DFT results

Formula	Space group	Case	Method	Remark	Formation enthalpy [eV]
ordered LaPd₂Sb₁.₅As₀.₅	P4̄m2, no. 115	neutral palladium-site vacancy (site 2 of 3), 30-atom cell, from the pure elements	r²SCAN	-	1.12
MgYHgTl	F-43m	neutral Tl-on-Y antisite, 32-atom cell, from the pure elements	WC	doubtful: it includes the strain energy of another functional's geometry	1.92
MgInAl	P4/nmm, no. 129	neutral indium-site vacancy, 54-atom cell, from the pure elements	GGA-PBEsol	-	0.48
MgMnVP₂O₈F₂	P1̄, no. 2	neutral oxygen-site vacancy (site 3 of 4), 30-atom cell, from the pure elements	r2SCAN+rVV10	-	4.78
Sc4InGeC2	P-6m2	neutral Ge interstitial, 32-atom cell, from the pure elements	r²SCAN	-	1.41
MgCu₆O₈	Fm3̄m, no. 225	neutral copper-site vacancy, 30-atom cell, from the pure elements	PET-OMAD-S (machine-learned potential)	-	2.54
Hf3Mo2Pd	Cmmm	neutral Mo-on-Pd antisite, 24-atom cell, from the pure elements	HSE	doubtful: it includes the strain energy of another functional's geometry	2.56
ordered MgPbSe₁.₅Te₀.₅	P1, no. 1	neutral lead-site vacancy (next to 4 Se and 2 Te), 32-atom cell, from the pure elements	r²SCAN	-	2.21
MoPd₅	Cmmm, no. 65	neutral palladium-on-molybdenum antisite, 36-atom cell, Mo-rich	PET-OMat-S (machine-learned potential)	-	-0.05
PtPd12Bi3	P4/mmm	neutral Pt-on-Pd antisite (site 3 of 5), 32-atom cell, from the pure elements	GGA-PBEsol	-	0.36
Hf₃Ti₂W₃C₄	P3m1, no. 156	neutral tungsten-on-hafnium antisite (site 2 of 3), 48-atom cell, from the pure elements	HSE	doubtful: it includes the strain energy of another functional's geometry	0.06
Be₂Ru	P6₃/mmc, no. 194	neutral ruthenium-on-beryllium antisite (site 1 of 2), 36-atom cell, Be-rich	GGA-PBEsol	-	2.95